Calculated properties

NiY2BaO5 (Immm, no. 71), (013) slab; r²SCAN+U; E_surf: 1.1 J m-2
CdAg6 (R-3, no. 148), (70-71) slab; r²SCAN; E_surf: 1.0 J m-2
Sn2CuAs3 (Cc, no. 9), (110) slab; r²SCAN; E_surf: 0.7 J m-2
NiCo3 (P63/mmc, no. 194), (20-21) slab; r²SCAN; E_surf: 2.6 J m-2